| crystal | symmetry | theory | theoretical smallest direct gap [eV] |
|---|---|---|---|
| PbGe2SiS5 | Cm | PBE0@PBE | 2.430 |